First-principles data

An In atom (neighbours O at 2.03, 2.03, 2.13, 2.27 and 2.35 Å; nearest metal Zn at 3.08 Å; 3.29 Å from the defect) at an O vacancy holding one H (charge 0; as H on metal; the missing O was bonded to 2 In and 1 Ga; nearest metals Ga at 2.0 Å, In at 2.3 Å, In at 2.9 Å, Ga at 3.0 Å and In at 3.5 Å) in low-density a-InGaZnO4 model with ρ = 5.24 g·cm⁻³ was studied in LAK on r2SCAN geometries (remark: a learned potential made the glass; it may ionize in a larger cell; this form is never the stable one in HSE06), where its s-projected atomic spin population (PAW sphere) equals 0.011 electrons, its np↑ − np↓ within the atomic PAW sphere equals 0.004 electrons and its local d spin magnetization in the PAW sphere equals 0.002 electrons.